Simulation summary

formula & symmetry & theory & result \\
\hline
barium polonide (BaPo) & Fm-3m & r2SCAN+rVV10 & largest longitudinal-mode acousto-optic figure of merit 34.05 10⁻¹⁵ s³/kg; Brillouin figure (n⁷p²/ρv)_max 647.3 10⁻⁹ m² s/kg; maximum stress-optic coefficient 22.3 per TPa \\
Zr3SiO8 & I-42m & r2SCANh & net spin moment 0.0 μB/atom \\
Ca3RhC4 & C2/m & r2SCAN meta-GGA & compression modulus 73 GPa \\
Ba4As3 & I-43d & r2SCAN+rVV10, from the Fermi surface & average plasma frequency 1.41 eV \\